Simulation summary

(110)-oriented W2PtPd3 surface (Pmm2), 4.5 Å slab / GGA-PBEsol / surface energy: 2.19 J/m2